DFT (r2SCAN) run on IrSi in Pnma, migration of the bromine interstitial, at rest Br takes a site of Si and pushes that atom out, at the highest saddle for diffusion along [010], Br next to 4 Si and 4 Ir, host Si displaced off the lattice sites finished: vibrational quantum of Br for the lower of two modes orthogonal to the reaction coordinate (rigid host) = 20 meV, upper local-mode energy ħω_⊥ of bromine transverse to the path (frozen host) = 29 meV